{"formula": "wurtzite beryllium oxide", "case": "V_Be defect, charge state -2", "xc": "DFT (r2SCAN)", "remark": "such values missed their lab check, which had only other elements", "initial-state Be 1s BE shift vs. the perfect crystal (avg. of 11 atoms, 2.6 Å from defect center) [eV]": -1.57, "initial-state ΔBE(Be 1s) vs. defect-free crystal (single atom at r = 2.7 Å from defect center) [eV]": -1.58}